Computed values

1. AlH(CH$_{3}$)Br* → Al(CH$_{3}$)Br* + H* on the Al-terminated Al$_{3}$Ta(110) surface: RPBE//rev-vdW-DF2 (remark: this method puts whole depositions too far uphill) reaction energy with each species adsorbed separately 0.61 eV